Calculated properties

## CaMg6VO8 (#123), neutral O vacancy (next to 5 Mg and 1 V), 32-atom supercell
DFT (r2SCAN) results
average outward relaxation of the first-neighbor shell around the defect: 0.005 Å
largest atomic shift in the host crystal: 0.103 Å

## Zr2AgIn (#123), (110) slab, 4.4 Å thick layer
r²SCAN+rVV10 results
WF: 3.96 eV

## Mg3CdZn3O7 (Cm), neutral O vacancy (site 1 of 7), 28-atom cell, from the pure elements
DFT (r2SCAN) results
E_form: 3.61 eV

## Fr2SiCl6 (#225), I atom occupying a Cl lattice site, on 1 of 24 sublattice sites
hybrid DFT (HSE06) results
remark: doubtful: the cell isn't fully relaxed
calculated largest Eg near the Fermi energy: 3.949 eV
calculated occupied-unoccupied gap: 3.949 eV